First-principles data

PBEsol gives zirconium germanate (I41/a) (uniaxial [001] strain of +1.5%) a calculated minimum direct band gap of 4.065 eV.